Within HSE06+D3, a neutral O vacancy in POF [P21] (36-atom cell) is found to have a calculated max. energy gap near EF of 4.228 eV and a calculated energy gap between occupied and unoccupied states of 4.228 eV.

Within DFT-r2SCAN, MgCd₃Sn₂O₆ [Pm] is found to have a calculated max. energy gap near EF of 0.930 eV and a calculated energy gap between occupied and unoccupied states of 0.930 eV.

Within LC-ωPBE, a neutral V_Pb center in K₂PbHfSe₄ [P2/m] (32-atom cell) (remark: doubtful) is found to have a calculated max. energy gap near EF of 4.358 eV and a calculated energy gap between occupied and unoccupied states of 4.358 eV.

Na₂TiTeO₆ [R3] was studied in DFT-HSE06, where its calculated max. energy gap near EF equals 4.399 eV and its calculated energy gap between occupied and unoccupied states equals 4.399 eV.